First-principles data

formula & symmetry & theory & slope of E_g versus pressure [meV/GPa] & theoretical band gap volume deformation potential [eV] & theoretical dE_g^dir/d ln V [eV] & bulk modulus −V(∂P/∂V) [GPa] \\
\hline
In2Sr3O6 & I4/mmm & r²SCAN & 17.8 & -1.93 & -2.85 & 109 \\